{"compound": "HfH2 (101) on top of Na2Te (111)", "method": "r²SCAN+rVV10 with HSE06 band edges", "remark": "this method failed a lab check: a barrier's change between two metals on one substrate", "Schottky barrier Φ_n [eV]": 0.56, "Schottky barrier Φ_p [eV]": 2.16}
{"compound": "Co2MnSi (110)/Ba3SnO (110) interface", "method": "r²SCAN+rVV10", "work of separation per unit area [J m-2]": 1.18, "shortest interatomic distance across the interface [angstrom]": 3.10, "ΔΦ (Co2MnSi relative to Ba3SnO) [eV]": 3.03}
{"compound": "amorphous Si2Ta2O9 in contact with MoTe2 monolayer", "method": "r²SCAN with hybrid band edges", "remark": "a learned potential made the glass; this method failed its lab check", "electron injection barrier [eV]": 0.762, "hole injection barrier [eV]": 4.623}
{"compound": "amorphous Ho0.5Sr0.5O1.07N0.12 in contact with GaN", "method": "r²SCAN", "remark": "a learned potential made the glass", "gate insulator density ρ_ins [g cm⁻³]": 6.211, "electronic dielectric constant of the gate insulator": 3.694}
{"compound": "TaSi2(10-10)/Si(001) contact with Ge dopant atoms on interfacial Si sites", "system": "0.56×10¹⁴/cm²", "method": "r²SCAN", "remark": "an idealized interface; this method failed its lab check", "ΔΦ_Bn (doped − undoped) [eV]": 0.00}
{"compound": "crystalline TaTiN2 on amorphous ZrO2 with 7 O/nm² between them", "method": "r²SCAN", "remark": "a learned potential made the glass; this method failed its lab check", "effective work function [eV]": 4.944}
{"compound": "In0.1875Ga0.8125P/In0.375Ga0.625P on GaAs(110)", "method": "HSE06 with spin–orbit coupling", "conduction band lineup (In0.375Ga0.625P measured from In0.1875Ga0.8125P) [eV]": -0.035, "valence band lineup (In0.1875Ga0.8125P measured from In0.375Ga0.625P) [eV]": 0.059, "calculated bandgap of In0.1875Ga0.8125P [eV]": 1.911, "calculated bandgap of In0.375Ga0.625P [eV]": 1.935}
{"compound": "Sc2O3 (110)/SiO2 (100) [I-42d] heterostructure", "method": "r²SCAN+rVV10 with HSE06 band edges", "valence band lineup (Sc2O3 measured from SiO2) [eV]": 0.79, "conduction band lineup (Sc2O3 measured from SiO2) [eV]": -1.35}
{"compound": "LaOF (001)/TaC (100) interface", "method": "r²SCAN+rVV10", "remark": "an idealized interface; this method failed its lab check", "inverse interfacial capacitance density at fixed ionic positions [m²/F]": 0.3, "EOT adder in the frozen-ion approximation [angstrom]": 0.1}
{"compound": "MoO3 bilayer", "method": "r²SCAN+rVV10", "remark": "this method failed a lab check: normal stiffness", "interfacial normal stiffness [GPa/nm]": 64.9}
{"compound": "TaSi2 on top of Si (110), with O segregated at the interface", "method": "r²SCAN", "specific interface energy γ_i [J m-2]": 0.65}
{"compound": "TaN (10-10) [P-6m2]/ScSe (100) interface", "method": "r²SCAN+rVV10", "work of separation per unit area [J m-2]": 1.69, "shortest interatomic distance across the interface [angstrom]": 2.08, "ΔΦ (TaN relative to ScSe) [eV]": 2.48}
{"compound": "SrTiO3 (100)/MgSe (100) interface", "method": "r²SCAN+rVV10", "work of separation per unit area [J m-2]": 1.23, "shortest interatomic distance across the interface [angstrom]": 2.22, "interface dipole [eV]": -3.46}
{"compound": "MoSi2 on top of Si (001), with Sb segregated at the interface", "method": "r²SCAN with HSE06 band edges", "remark": "this method failed its lab check", "Schottky barrier Φ_n [eV]": 0.48, "Schottky barrier Φ_p [eV]": 0.64}
{"compound": "ScF3 (110)/InGaP2 (100) [zincblende (110)] interface", "method": "r²SCAN+rVV10", "work of separation per unit area [J m-2]": 0.99, "shortest interatomic distance across the interface [angstrom]": 1.98, "interface dipole [eV]": 1.44}
{"compound": "amorphous Ca2Sc2O5 on SiGe", "method": "r²SCAN with hybrid band edges", "remark": "a learned potential made the glass; this method failed its lab check", "electron injection barrier [eV]": 2.168, "hole injection barrier [eV]": 2.602}
{"compound": "Pm-3n V3Sb(100) on Cmc21 Cs2S3(010)", "method": "r²SCAN+rVV10", "shortest interatomic distance across the interface [angstrom]": 2.12, "interface dipole [eV]": 1.32}
{"compound": "cubic TaN (100)/ferroelectric orthorhombic ZrO2 (100) interface", "method": "r²SCAN+rVV10", "shortest interatomic distance across the interface [angstrom]": 2.06, "interface dipole [eV]": -1.21}
{"compound": "crystalline Mo3Ti/amorphous ZrO2 stack", "method": "r²SCAN", "remark": "a learned potential made the glass; this method failed its lab check", "effective work function [eV]": 3.935}
{"compound": "ScS (100)/fcc Co (100) interface", "method": "r²SCAN+rVV10", "work of separation per unit area [J m-2]": 2.01, "shortest interatomic distance across the interface [angstrom]": 2.20, "ΔΦ (ScS relative to Co) [eV]": -1.75}
{"compound": "SiO2/SiGe (Ge fraction 0.25) (001) interface", "method": "r²SCAN+rVV10", "remark": "an idealized interface; not checked against measurements", "inverse interfacial capacitance density at fixed ionic positions [m²/F]": 4.8, "EOT adder in the frozen-ion approximation [angstrom]": 1.6}
{"compound": "Pm-3m ScAl3(111) on I41/amd BaCu2O2(100)", "method": "r²SCAN+rVV10", "shortest interatomic distance across the interface [angstrom]": 1.82, "interface dipole [eV]": 1.68}
{"compound": "InP/In0.9375Ga0.0625As0.3125P0.6875 heterojunction, coherently strained to (001)-oriented InP", "method": "HSE06 with spin–orbit coupling", "conduction band lineup (In0.9375Ga0.0625As0.3125P0.6875 measured from InP) [eV]": -0.144, "valence band lineup (InP measured from In0.9375Ga0.0625As0.3125P0.6875) [eV]": -0.202, "calculated bandgap of InP [eV]": 1.384, "calculated bandgap of In0.9375Ga0.0625As0.3125P0.6875 [eV]": 1.038}
{"compound": "MgI2 (0001)/cubic CdS (111)A interface", "method": "r²SCAN+rVV10", "work of separation per unit area [J m-2]": 0.28, "shortest interatomic distance across the interface [angstrom]": 3.35, "interface dipole [eV]": -0.54}